Computed values

crystal, symmetry, theory, remark, result
ZrAs, P63mc, HSE03+SOC, doubtful: it includes the strain energy of another functional's geometry, energy relative to the P63/mmc structure 853.9 meV/atom
As4 Mo2 Ta1 W1, Pmm2, DFT (PBEsol), -, formation energy -0.27 eV/atom
As4 B2 Ga5 Sb3, R3m, DFT (PBEsol), -, volume 22.2 Å³/atom
Be4 O1 Se3, P4̄3m, r2SCAN meta-GGA, -, volume 14.1 Å³/atom
ordered MgS₀.₂Te₀.₈, I4̄m2, PBEsol+D3(BJ), -, lowest optical phonon at the zone centre (negative if imaginary) 36.99 cm⁻¹
Ag3 Au4, I4/mmm, r2SCAN meta-GGA, -, calculated band gap 0.00 eV
Ag1 F6 Pd1 Rb2, Fm3̄m, r2SCAN+rVV10, -, volume 16.0 Å³/atom
Mo1 N3 Ta1 W1, R3, r2SCAN meta-GGA, -, "density of states within about 0.2 eV of the Fermi level 0.478 states/eV per atom; Drude plasma energy (mean over directions) 6.101 eV; Drude plasma energy (in the basal plane) 5.898 eV; Drude plasma energy (along c) 6.487 eV; resistivity times mean free path, ρλ (mean over directions) 7.425 10⁻¹⁶ Ω m²; resistivity times mean free path, ρλ (in the basal plane) 7.796 10⁻¹⁶ Ω m²"
Ti2Mo2N3, I4/mmm, r2SCAN meta-GGA, -, resistivity at 300 K 24.3 μΩ cm
Ti1 W3, Immm, r2SCAN meta-GGA, -, resistivity at 300 K 11.3 μΩ cm
Os1 Ru3 Se8, R3̄, HSE06 hybrid DFT, -, calculated band gap 1.00 eV
Au3 Rb1 Te2, P3̄m1, r2SCAN meta-GGA, -, volume 34.1 Å³/atom